First-principles data

Task: estimate the PBE0@PBE result for the (110) surface of H4NBr in P-43m (14.0 Å film).
Answer: calculated electronic band gap 5.69 eV

Q: What does GGA-PBEsol give for the TlCu₂Se₂(100) surface in I4/mmm (slab thickness = 3.8 Å)?
A: The surface energy is 0.36 J/m².

Q: What does HSE06@PBE give for GeSnO₄ in Cmmm?
A: The calculated E_g (direct) is 2.348 eV.

Task: estimate the EAM (force field) result for Al₃CuPt in P3m1 (remark: doubtful: it relaxed to a cell whose proportions differ from the given one's by over 8%).
Answer: bulk modulus K 87 GPa

Task: estimate the GGA-PBEsol result for the SnSSe(110) surface in Imma (slab thickness = 8.0 Å).
Answer: surface energy 0.33 J/m²

Q: What does DFT-LDA give for NiTiSi₄ in R3̄m?
A: The electronic DOS in a window of about ±0.2 eV centered on the Fermi energy is 0.364 states/eV per atom.

Q: What does DFT-LDA give for Ti₂Se₃Te in P3m1?
A: The formation energy per atom is -0.94 eV/atom.

Q: What does GGA-PBEsol give for the neutral H interstitial in SnMg₄Si₃N₈ in P4̄ (32 atoms per supercell)?
A: The largest host-atom relaxation distance is 0.386 Å.

Q: What does revPBE give for MnZr₆Te₂ in P6̄2m?
A: The calculated electronic band gap is 0.00 eV.

Task: estimate the PET-OMat-S (machine-learned potential) result for a neutral S vacancy (site 3 of 3) in Pb4SnS5 in Immm (30-atom cell, from the pure elements).
Answer: formation enthalpy 2.12 eV

Task: estimate the GGA-PBE result for the (110) surface of Ag in Fm-3m (4.4 Å film).
Answer: surface energy 0.89 J/m²
As measured, Ag (Fm-3m) has a mean surface energy of 1.14 J/m² (crystal-vapor).

Q: What does DFT-LDA give for Al₂Ga₂InP₅ in Imm2?
A: The calculated electronic band gap is 1.32 eV.